DFT results

AgK2P [Cmcm, no. 63]
functional: DFT-HSE06
theoretical least direct gap: 1.94 eV
theoretical band gap with spin-orbit coupling: 1.81 eV
density: 3.14 g/cm³
energy above competing phases: -40 meV/atom